Computed values

Cl at the Σ3 (111)[1-10] symmetric tilt grain boundary in bcc Mo, boundary loaded with 1.45 solute atoms per nm² | PBEsol (remark: the same calculation in r2SCAN missed its lab check) | segregation energy at the most stable site, relative to the most stable site in bulk Mo (negative = bound) -1.72 eV